P_1 on Cu(111) was studied in r²SCAN+rVV10 (remark: not checked against measurements), where its adsorption energy relative to the free atom (negative = bound) equals -3.856 eV.